Computed values

the reaction MoF6* → MoF5* + F* on Mo(321) precovered with 7.2 CO per nm² (1.11 nm² cell) was studied in RPBE//rev-vdW-DF2 (remark: the layer rearranges into a higher form than its reference, and a lower one may exist), where its Ea,app (from the gas-phase reactant) equals -0.02 eV.

the Al(N(CH₃)₂)3 surface species on the Al-terminated (10-11) facet of Ni₂Al₃ was studied in RPBE//rev-vdW-DF2 (remark: the same calculation in rev-vdW-DF2 missed its lab check), where its adsorption energy E_ads (negative = bound) equals -1.57 eV and its formation energy referenced to solid Al and gas-phase CH₄, NH₃ and H₂ equals 4.88 eV.

Within PBEsol on HSE06 geometries, the magnesium–magnesium complex (Mg_B–Mg_B) in boron nitride in F-43m (charge -1, spin 1/2, about C2v symmetry, nucleus: N with 4 B at 1.54 to 1.58 Å, 2.37 Å from the atom with the most spin, mean of 4 alike) is found to have an isotropic hyperfine parameter A_iso of ¹⁴N of 2.46 MHz, a ¹⁴N anisotropic hyperfine constant b (A∥ = a + 2b) of 2.08 MHz, an e²Qq/h (¹⁴N) of 0.42 MHz and a Voronoi atomic spin population ρ of 0.032 electrons.

Within r2SCAN molecular dynamics, a struck P lattice atom in gallium phosphide in F-43m (PKA coordinated by 4 Ga, 144-atom supercell, 0 K, recoil direction [-0.2 -1 -0.57], 29° from the direction to a bonded neighbor, impact parameter 1.1 Å with the Ga atom 2.1 Å ahead, single trajectory, PKA energy 20.6 eV) (remark: may be off, as a trajectory didn't conserve energy well) is found to have a distance of the primary knock-on atom (PKA) from its initial position at 38.06 fs of 2.65 angstrom, a distance of the primary knock-on atom (PKA) from its initial position at 58.69 fs of 2.89 angstrom, a distance of the primary knock-on atom (PKA) from its initial position at 85.79 fs of 2.92 angstrom, a distance of the primary knock-on atom (PKA) from its initial position at 130.67 fs of 3.48 angstrom, a distance of the primary knock-on atom (PKA) from its initial position at 192.72 fs of 3.35 angstrom and a distance of the primary knock-on atom (PKA) from its initial position at 289.4 fs of 2.61 angstrom.

The band of the antisymmetric deformation of CH3 bonded to N (mixed with the umbrella of CH3 bonded to N; the higher in wavenumber of 2 such; 2 modes per cell) at the reacting site before the step SiMe3* → SiMe2* + Me* (earlier: SiMe3(NMe2) dissociates at its bond to NMe2) on bare Ru(0001) surface (cell covering 1.0 square nanometres) was studied in r2SCAN+rVV10 (remark: not checked against measurements), where its infrared band strength per cell for out-of-plane polarisation equals 3.6 km/mol.

An ordered monolayer of the phosphonic acid C8H19O3P (R-PO(OH)2 → RPO3H* + H*, R = octyl, H* on a surface anion) on bare β-Ga2O3(010) (4.37 molecules per nm², 3 per cell) was studied in BEEF-vdW on rev-vdW-DF2 geometries (remark: this kind of calculation missed its lab check; such changes were mostly too negative; protons moved, so the layer isn't quite the equation's product), where its vacuum level shift ΔE_vac on coating, excluding band bending equals -1.06 eV.

Within DD-r2SCAN, the scandium–scandium complex (Sc_Mg–Sc_Mg) in B1 magnesium oxide (most favourable atomic arrangement for each defect charge) (remark: not checked against measurements) is found to have a (+/0) donor level above the valence band of 7.29 eV, a rate of change with pressure of ET − EV for the (+1/0) level of 8 meV/GPa and a rate of change with pressure of EC − ET for the (+1/0) level of 57 meV/GPa.

A Ga atom (bonded to 5 O; 2.13 Å from the defect) at an O vacancy (charge +2; the missing O was bonded to 3 Ga; nearest metals Ga at 1.6 Å, Ga at 2.1 Å, Ga at 2.7 Å, Ga at 2.7 Å and In at 3.2 Å) in amorphous InGaZnO₄ quenched at 3 K/ps was studied in HSE06 on r2SCAN geometries (remark: such values missed their lab check; a learned potential made the glass; includes a lasting rearrangement of the glass), where its C_Q(⁷¹Ga) equals -24.4 MHz.

the MoO₂Cl₂ adsorption complex on clean Cu(110) (molecular adsorption, coverage 0.93 nm⁻²) was studied in rev-vdW-DF2 (remark: the same calculation in r2SCAN+rVV10 missed its lab check; partly dissociated, with a bond stretched by over 18%; at best metastable, as a reacted form is lower in r2SCAN+rVV10), where its adsorption energy (negative if bound) equals -2.12 eV.

Within LAK + Landauer transport, Mo substituting for Al at the Σ11 (113)[1-10] symmetric tilt grain boundary in L12 Al3Sc (0.9 solute atoms per nm²) (remark: the same calculation in r2SCAN missed its lab check on pure metals' clean boundaries; may not be converged) is found to have an added area-specific resistance vs. the undoped boundary of -0.11 fΩ m², a RA product of 1.67 fΩ m², a mean electron reflection probability of 48.7 % and an areal Landauer conductance of 0.2925 ×10¹⁵ S/m².

An O atom (bonded to 3 Ga; 2.78 Å from the defect) at an O vacancy with one H 2.2 Å away (charge -1; as H on metal; the missing O was bonded to 3 Ga; the metals nearest to the vacant site are Ga at 1.5 Å, Ga at 1.6 Å, Ga at 2.2 Å, In at 3.2 Å and Ga at 3.4 Å) in non-crystalline In-Ga oxide of metal composition In:Ga = 1:5 was studied in HSE06 on r2SCAN geometries (remark: such values missed their lab check; a learned potential made the glass; metals trap two of the electrons, and in HSE06 such forms are almost never as stable as charge +1), where its ¹⁷O NMR quadrupolar coupling parameter C_Q equals 6.11 MHz.

A surface Al atom (bonded to 3 O, and to Cl of the adsorbate; 0.1 Å below the adsorbate-free surface's top heavy atom) beside reacted SiH2Cl2 (split into ClH2Si (on O) and Cl (on Al)) on bare a-Al₂O₃ surface (areal coverage of 0.90 per square nanometer) was studied in r2SCAN ΔSCF on r2SCAN+rVV10 geometries (remark: its lab check passed, but had no case like this; one small patch, and a learned potential made the glass; other products may be lower), where its Al 2p3/2 CLS relative to the substrate component equals -0.09 eV, its Al 2p3/2 CLS in the initial-state approximation, relative to the substrate peak equals -0.29 eV and its relaxation contribution to the Al 2p3/2 chemical shift with respect to the substrate peak equals 0.20 eV.

Within RPBE//rev-vdW-DF2, the dissociation of SiF₃N(CH₃)₂* into SiF₂N(CH₃)₂* and F* on the Si-terminated HfSi(210) surface (lattice parameters b < c < a) (remark: the barrier may be too low, as DFT didn't follow the whole path; DFT didn't follow the whole path; the reactant is unbound in this method, so this means little) is found to have an activation energy from the adsorbed reactant of 0.42 eV.

A surface Hf atom (bonded to 5 O, and to S of the adsorbate; 0.8 Å below the adsorbate-free surface's top heavy atom) beside intact adsorbed H2S on clean monoclinic HfO₂(001) surface (areal coverage of 0.95 per square nanometer) was studied in r2SCAN ΔSCF on r2SCAN+rVV10 geometries (remark: its lab check passed, but had no case like this; the surface is metastable, as it has a lower form; at best metastable, as a reacted form is lower; less sure for a transition metal in a compound), where its Hf 4f7/2 CLS relative to the substrate component equals -0.01 eV, its Hf 4f7/2 CLS in the initial-state approximation, relative to the substrate peak equals -0.12 eV and its relaxation contribution to the Hf 4f7/2 chemical shift with respect to the substrate peak equals 0.11 eV.

Within transition-state theory on r2SCAN+rVV10, a single Bi adatom on θ-TaN(0001) carrying a complete NH layer on the next N sites (remark: this method missed its lab check on barriers; it may desorb before it hops; it has partly or wholly broken a bond of the surface; the program warned about an electronic state; the slab's magnetism may be an artefact; an idealized termination; the prefactor is assumed, and may be tenfold off) is found to have a single-path hopping rate in the most favourable direction at 25 °C of 3.4e-10 s⁻¹, a single-path hopping rate in the most favourable direction at 100 °C of 1.3e-05 s⁻¹, a single-path hopping rate in the most favourable direction at 250 °C of 2.2 s⁻¹ and a single-path hopping rate in the most favourable direction at 400 °C of 1900 s⁻¹.

Within ωB97M-V/C-PCM//B3LYP-D4, the NH₃-mediated oxidation of the Si-H linkage of cluster SiH₂(GeH₃)-H (SiGe model) by H₂O₂ in H2O (3 extra explicit H2O, preassociated etchant at 1 mol/L, multistep oxidation) (remark: this method missed its lab check) is found to have a ΔGRC relative to isolated reactants (T = 25 °C) of 36.3 kJ mol⁻¹, a first transition-state free energy referenced to the reactants at infinite separation (silicon–oxygen bond formation, 25 °C) of 63.6 kJ mol⁻¹, a Gibbs energy of the addition intermediate at 25 °C measured from the isolated reactants of 59.4 kJ mol⁻¹, a relative Gibbs energy of TS2 at 25 °C (forming H–O, breaking Si–H and O–O, separated reactants = 0) of 114.7 kJ mol⁻¹ and a relative free energy of the product complex (PC) at 25 °C, with the sum of the isolated reactants set to zero of -387.7 kJ mol⁻¹.